Computed values

Al3Sc, (223) surface, L12 structure, unreconstructed, vicinal to (111), second lowest-energy edge termination in PBEsol at midway chemical potentials, whose least coordinated atom is Al with 7 neighbours, with 0.33 fewer Sc atoms per period than the crystal and its terraces would have
functional: LDA on rescaled PBEsol geometries
remark: not checked against measurements
E_vac − EF: 4.33 eV

GaEt3 adsorbed on bare β-Ga2O3(010), coverage 0.73 per nm², intact
functional: r2SCAN+rVV10
remark: the surface is metastable, as it has a lower form; at best metastable, as a reacted form is lower in r2SCAN+rVV10
min. d(C–Ga), adsorbate C to surface Ga: 2.36 Å
min. d(Ga–O), adsorbate Ga to surface O: 2.02 Å
largest change in Ga–C bond distance upon adsorption: 0.099 Å
largest change in C–H bond distance upon adsorption: 0.036 Å

one H2O molecule on free-standing monolayer h-BN with a six-atom hole (one ring) whose 6 rim atoms each carry one H, at the transition state for passing through
functional: r2SCAN+rVV10
centre-of-mass distance to the sheet's mid-plane: 0.19 Å
lateral center-of-mass offset from the defect center: 0.32 Å
acute angle between the line from the molecule's O to the mean of its H and the sheet's normal: 63 degrees
atoms-in-molecules (AIM) net charge of the molecule: 0.02 e
min. r(O_mol···H_sheet): 1.82 Å
longest O-H bond length in the molecule: 0.967 Å

amorphous SiO2 of ordinary density, built by bond switching, one H2O molecule, at one cell's bottleneck, in a ring of 7 Si and 7 O atoms, centred 2.37 Å from the nearest atom of the undisturbed glass, closest contact H to O 1.72 Å, at the transition state
functional: r2SCAN+rVV10
remark: the glass is a bond-switching model
7th highest harmonic eigenfrequency of the guest with the glass immobilised: 300 1/cm
8th highest harmonic eigenfrequency of the guest with the glass immobilised: 260 1/cm

N occupying the oxygen site in amorphous 4:2:3 In-Ga-Zn oxide, at an O site originally bonded to Ga at 1.85 Å, Zn at 1.87 Å, In at 2.14 Å, Fermi level at the conduction band minimum, against ½N2 and ½O2
functional: HISS
remark: a learned potential made the glass; not checked against measurements, and a related check on crystals missed; one site in one model
E_f (q = +1): 6.00 eV
E_f (q = -1): 3.96 eV

Mo on W(110)-supported pseudomorphic bilayer Ta (one adatom)
functional: r2SCAN+rVV10
remark: the added element's arrangement is assumed
nearest-neighbor Ta distance at the lowest-energy site: 2.49 Å
had at the global-minimum site (zero at the clean surface's outermost atom): 1.77 Å
q_Bader at the most stable adsorption site: -0.44 e
adatom spin moment magnitude (Hirshfeld) at the preferred adsorption site: 0.00 μ_B

product complex of the gas-phase reaction Hf(N(CH3)2)3Cp + SiH3OH → Hf(N(CH3)2)2(OSiH3)Cp + HN(CH3)2, singlet; second reactant: a molecular model of a lone silanol, in its smallest model; surface modeled: silica
functional: ωB97X-D3(BJ)
relative entropy at 298 K and 1 bar (vs. separated reactants): -195.6 J/(mol K)
Hirshfeld fragment charge (first reactant): 0.23 e

WSi2 (tungsten disilicide) [I4/mmm], Zr substituting for W at the (110) stacking fault, with a shift of 1/4[1-11]
functional: RPBE on r2SCAN geometries
remark: not checked against measurements
segregation energy at the site closest to the fault plane (negative = bound): -0.222 eV
ΔE_seg (most favorable site near the fault, negative = segregation favored): -0.275 eV

interstitial O2 molecule in amorphous In-Ga-Zn oxide (In:Ga:Zn = 1:1:4), at a site beside a void where it rests at charge 0 as a triplet O2 molecule, with O bonded to Zn at 2.48 Å, and O bonded to no metal, Fermi level at the conduction band minimum, against O2 gas
functional: HISS
remark: a learned potential made the glass; not checked against measurements, and a related check on crystals missed; without dispersion; one site in one model
E_f (q = 0): 0.99 eV
E_f (q = -1): -0.11 eV
E_f (q = -2): -1.15 eV

Si (silicon), W interstitial (W_i), net spin 1 μB at charge +1 and 0 μB at charge 0
functional: HISS
remark: such values missed their lab check
0 K emission peak width (FWHM) for capture of a CBM electron by the +1 charge state: 0.11 eV
free-to-bound emission linewidth at 0 K (hole capture in charge state 0): 0.12 eV

substitutional Cu on Al sites at the Al3Sc(111)/O-terminated α-quartz SiO2(0001) coincidence interface, one solute atom per 0.87 nm², matched at 3:4 surface cells, rotated by 30°, SiO2 strained by 1.7% and 1.7%
functional: DFT (r2SCAN)
remark: this method missed its lab check; an idealized interface, with no sites tried inside the SiO2; the partner has distorted; a lower structure may exist; the conductor would break within itself first; the fracture surfaces are metastable; the bare oxygen-rich face may have a lower form
change in ideal work of separation per segregant atom, Rice-Wang thermodynamic model, segregant on the Al3Sc fracture surface (negative if embrittling): 0.96 eV
shift in the work of separation per unit interface area due to segregation, for cleavage leaving the solute on Al3Sc: 0.18 J/m²

Hf(NEtMe)4 adsorbed on hydroxylated α-Al2O3(0001), with 15.3 bridging OH per nm², coverage 0.73 per nm², intact
functional: HSE06-D3//r2SCAN+rVV10
remark: not checked against measurements
Ead (negative values indicate attraction to the surface): -1.24 eV

I⁻ formation from gaseous POI2 by electron-induced ion-pair dissociation, leaving POI⁺
functional: CCSD(T)//ωB97X-D3(BJ)
remark: not checked against measurements
thermodynamic energy threshold E_thr at 0 K: 7.19 eV

InP [F-43m], in shear on (001) along [100], other stresses relaxed
functional: RPBE
true stress in shear at 1.4% strain: 0.56 GPa
true stress in shear at 3.5% strain: 1.39 GPa
true stress in shear at 7% strain: 2.79 GPa
true stress in shear at 10.5% strain: 4.15 GPa
true stress in shear at 14% strain: 5.46 GPa
true stress in shear at 17.5% strain: 6.71 GPa

the gas-phase reaction CoI2 → CoI + I
functional: a collision-limit estimate on r2SCAN-D4//PBE0-D3(BJ) with Lindemann falloff
remark: not checked against measurements; spin-orbit coupling is treated only roughly
upper bound on the rate constant as log10(k/s⁻¹), 300 °C, 100 Pa N2: -15.7

transformation of SiF3(CH2CH2SiH3) plus H2O into SiH3(CH2CH3) plus SiF3(OH) under aqueous conditions, undissociated molecules at 1 mol/L in pure water, no explicit solvent
functional: PBE0-D3(BJ)/SMD//B3LYP-D4
remark: checked against only a few measurements
ΔrG(25 °C): -87.3 kJ/mol

Mo(110)-(2×1)-O (θ = 1/2, 3-fold hollow sites), surface Mo atom (bonded to O and 10 Mo, and to 2 O of the adsorbate; 1.1 Å below the adsorbate-free surface's top heavy atom) beside reacted acetylacetone (enol) (split into C5H7O2 (on Mo) and H (on Mo)), coverage 0.89 per nm²
functional: r2SCAN+rVV10
remark: other products may be lower
Mo–O bond length: 2.11 Å
Mo-Mo bond length (min): 2.65 Å
max. Mo-Mo bond distance: 3.21 Å
d_min(Mo_surf–O_ads): 2.15 Å
d_max(Mo–O) to the adsorbate: 2.17 Å

SnCdNa2 [P6_3/mmc], r2SCAN structure
functional: r2SCAN + Boltzmann transport with a constant mean free path
remark: this method missed its lab check; its Fermi surface is small, so slight doping could change this greatly; the bands' parts of the mean Hall coefficient nearly cancel, so unequal scattering could change even its sign; so anisotropic that a polycrystal's value can lie far from the mean
295 K ordinary Hall coeff. (low field, B along a, − for electrons, + for holes): -294 ×10⁻¹⁰ m³/C
low-field ordinary Hall coefficient RH at 295 K for B ∥ c: 330 ×10⁻¹⁰ m³/C
orientationally averaged weak-field ordinary Hall coefficient at 295 K: -86.2 ×10⁻¹⁰ m³/C

thermal Ir ALD on Ir(211) using CpIr(CO)2 followed by NH3, doses: 10 Pa for 2 s then 100 Pa for 10 s, with 5 s purges
functional: a mean-field microkinetic model on optB88-vdW//rev-vdW-DF2 (worse than guessing on published processes)
remark: this model missed its lab check; every site acts as a step edge in the model; the precursor already loosens a ligand as it lands; the model has no sink for the precursor's carbon, so any that stays limits growth; no growth of Ir, with solid C favoured; that may be false, as this functional puts deposition too far uphill
net Ir gain per ALD cycle at a substrate temperature of 100 °C: 0.14 atoms/nm²

Sn2Ru [I4/mcm], r2SCAN structure
functional: PBEsol + Boltzmann transport with a constant mean free path
remark: not checked against measurements
relative resistivity change in a transverse magnetic field (orbital effect, averaged over three axes, B times mean free path of 100 T nm): 2.1 %
relative resistivity change in a transverse magnetic field (orbital effect, averaged over three axes, B times mean free path of 1000 T nm): 47 %
orbital Δρ∥/ρ0 averaged over three axes at Bℓ = 100 T·nm: 1.8 %
orbital Δρ∥/ρ0 averaged over three axes at Bℓ = 1000 T·nm: 26 %

bare (001) surface of C54-TiSi2, surface Ti atom (bonded to 8 Si, and to O of the adsorbate; level with the adsorbate-free surface's top heavy atom; one of 2 alike) beside intact adsorbed hexafluoroacetylacetone (enol), coverage 0.64 per nm²
functional: PBEsol ΔSCF on r2SCAN+rVV10 geometries
remark: its lab check passed, but had no case like this; the thin slab distorts; the surface is metastable, as it has a lower form
Ti 2p3/2 BE shift from the substrate signal: 0.58 eV

reduced-density amorphous InGaZnO4 (ρ = 4.75 g cm⁻³), O atom (bonded to 2 Ga and 1 Zn; 3.10 Å from the defect) at interstitial H (charge -1; as a hydroxyl; nearest metals Ga at 2.4 Å, Zn at 2.6 Å, In at 2.6 Å, Ga at 3.0 Å and Ga at 3.1 Å)
functional: LAK on r2SCAN geometries
remark: such values missed their lab check; a learned potential made the glass; metals trap two of the electrons, and in HSE06 such forms are almost never as stable as charge +1; includes a lasting rearrangement of the glass; the sign means little, as η is near 1
¹⁷O quadrupolar coupling constant C_Q: -4.77 MHz

Ir adatom on free-standing 1H-WS2 monolayer with a W monovacancy
functional: RPBE on r2SCAN+rVV10 geometries
remark: the same calculation in r2SCAN+rVV10 missed its lab check; a lower path may be missing
relative energy of the permeation transition state (reference: isolated atom): -8.54 eV
energy change from an adatom on the pristine sheet to the transition state for crossing the sheet: -6.48 eV

dissociative electron capture by Si(OH)4 in the gas phase giving Si(OH)3 + OH⁻
functional: B2GP-PLYP-D3(BJ)//ωB97X-D3(BJ)
remark: not checked against measurements
thermodynamic energy threshold E_thr at 0 K: 4.08 eV

wurtzite-structure GaN with 4.17% of its cation sites occupied by B, stress-free, one quasi-random Ga46B2N48 cell
functional: DFT (PBEsol)
remark: not checked against measurements
longitudinal wave velocity along the c axis at constant electric displacement: 8.08 km s⁻¹

CuI + CH3 → Cu + CH3I (abstraction, gas phase)
functional: ωB97X-D3(BJ)
entropy of the doublet transition state relative to the separated reactants at 298 K and 1 bar: -127.9 J/(mol K)
zero-point energy of the doublet transition state relative to the separated reactants: 10.1 kJ/mol

the gas-phase silylation Ir(CH2CHCH2)(CO)3 + SiH4 → Ir(SiH3)(CO)3 + CH3CHCH2
functional: ωB97M-V on a saddle from the learned potential OrbMol-v2
remark: not checked against measurements; DFT didn't confirm this saddle
relative electronic energy of the singlet TS for step 1 of 2 (separated reactants taken as zero): 39.8 kJ/mol

ordered Hf0.5Zr0.5O2 [Pc], La on the Hf site (LaHf), polar orthorhombic phase, Hf and Zr in alternate (001) planes, charge +2, spin 3/2, about C1 symmetry, nucleus: Hf with 7 O at 2.01 to 2.20 Å, 2.19 Å from the atom with the most spin
functional: r2SCAN on HSE06 geometries
remark: a lower, rearranged state exists; the defect's images may have set the spin's place
atomic spin population (Voronoi partitioning): -0.021 electrons

interstitial O atom beneath the Rh(110) surface, 1.6 O atoms/nm², most stable site up to 2.15 Å deep
functional: rev-vdW-DF2
lowest of the three vibrational frequencies of O (host atoms fixed): 493 1/cm
middle of three vibrational eigenfrequencies with only the O atom free to move: 503 1/cm
ν_max(O) (highest of 3 modes, fixed host): 542 1/cm

amorphous indium zinc oxide with an atomic In:Zn ratio of 1:1, O atom (bonded to 1 In and 3 Zn; 3.55 Å from the defect) at interstitial H (charge -1; as a hydroxyl; nearest metals Zn at 2.4 Å, Zn at 2.4 Å, Zn at 2.5 Å, In at 2.7 Å and In at 3.0 Å)
functional: DFT (r2SCAN)
remark: such values missed their lab check; a learned potential made the glass; it may ionize in a larger cell; metals trap two of the electrons, and in HSE06 such forms are almost never as stable as charge +1
¹⁷O quadrupolar coupling constant C_Q: -1.70 MHz
η (EFG): 0.89

Ru (ruthenium) [P6_3/mmc], F interstitial (F_i), most stable site, F next to 4 Ru, F taken from F2 gas
functional: PBEsol on rescaled r2SCAN geometries
remark: not checked against measurements
dissolution energy neglecting zero-point vibrations: 3.60 eV
solution energy including r2SCAN zero-point energy: 3.67 eV

sinoite (disilicon dinitride oxide), N-on-O antisite defect (NO), charge -1
functional: DFT (r2SCAN)
remark: such values missed their lab check
initial-state N 1s core-level shift ΔEB with respect to the perfect crystal for the atom at 0.0 Å from the defect centre: -3.06 eV
initial-state N 1s core-level binding-energy shift relative to the perfect crystal, averaged over 4 atoms 2.8 Å from the defect center: -0.95 eV
initial-state N 1s core-level binding-energy shift relative to the perfect crystal, averaged over 2 atoms 2.9 Å from the defect center: -0.91 eV
initial-state O 1s core-level shift ΔEB with respect to the perfect crystal for the atom at 3.4 Å from the defect centre: -0.65 eV
initial-state N 1s core-level binding-energy shift relative to the perfect crystal, averaged over 2 atoms 3.5 Å from the defect center: -0.65 eV
initial-state O 1s core-level shift ΔEB with respect to the perfect crystal for the atom at 3.6 Å from the defect centre: -0.64 eV